[DFT-HSE06] orthorhombic BaAsF (space group Cmcm): lowest optical phonon at the zone centre (negative if imaginary) = 69.60 cm⁻¹
[DFT-r2SCAN] SrMg2H6 (space group P4/mmm): lowest optical phonon at the zone centre (negative if imaginary) = 165.7 cm⁻¹
[PET-OMAD-S (machine-learned potential)] cubic Zn4OTe3 (space group P-43m), +1.5% biaxial strain parallel to (001): lowest optical phonon at the zone centre (negative if imaginary) = 62.43 cm⁻¹
[PET-OMat-S (machine-learned potential)] tetragonal ZrTi5W2Zn4 (space group I4/mmm): lowest optical phonon at the zone centre (negative if imaginary) = 80.88 cm⁻¹
[DFT-HSE06] B19 NbPt, +1.6% strain along the [001] axis, no transverse cell relaxation: lowest optical phonon at the zone centre (negative if imaginary) = 76.26 cm⁻¹
[DFT-HSE06] Li2Al (space group Cmcm), on the lattice of Li2Ga: lowest optical phonon at the zone centre (negative if imaginary) = 128.0 cm⁻¹
[DFT (LDA)] orthorhombic Li2CdSiSe2Te2 (space group Fmm2): lowest optical phonon at the zone centre (negative if imaginary) = 41.19 cm⁻¹
[DFT-r2SCAN] monoclinic Rb2OsO2F4 (space group C2/m), +0.75% shear deformation between [010] and [100]: lowest optical phonon at the zone centre (negative if imaginary) = 69.61 cm⁻¹, mean electronic relative permittivity = 2.546, long-wavelength refractive index (mean over directions) = 1.595
[DFT (LDA)] Pd2Cd5Au (space group Cmmm): lowest optical phonon at the zone centre (negative if imaginary) = 12.79 cm⁻¹
[PET-OMAD-S (machine-learned potential)] tetragonal CdSiBi2 (space group I-42d): lowest optical phonon at the zone centre (negative if imaginary) = 10.13 cm⁻¹
[DFT-PBEsol] Mo3CuAl2 (space group Amm2): lowest optical phonon at the zone centre (negative if imaginary) = 96.65 cm⁻¹
[DFT-HSE06] rhombohedral Pb4SnSTe4 (space group R-3m), +1% biaxial strain parallel to (10-10): lowest optical phonon at the zone centre (negative if imaginary) = -35.80 cm⁻¹
[PET-OMat-S (machine-learned potential)] triclinic Mg2Zn3CdS2Se4 (space group P1), -4.5% biaxial strain parallel to (100): lowest optical phonon at the zone centre (negative if imaginary) = 47.00 cm⁻¹
[GFN1-xTB (tight binding)] tetragonal Sn8PbSi (space group I-4): lowest optical phonon at the zone centre (negative if imaginary) = 31.34 cm⁻¹
[DFT-PBEsol] cubic TiVZn4 (space group F-43m) (remark: not the ground state): lowest optical phonon at the zone centre (negative if imaginary) = 84.06 cm⁻¹
[DFT-r2SCAN] LaTi2InC (space group P4/mmm): lowest optical phonon at the zone centre (negative if imaginary) = -65.72 cm⁻¹